cubic RuAl (ruthenium aluminide) (space group Pm-3m), S on Al's site near Al on Ru's site | r2SCAN (remark: not checked against measurements; may not be converged with the cell's size) | ΔE_f relative to substitutional S on the Ru sublattice -0.45 eV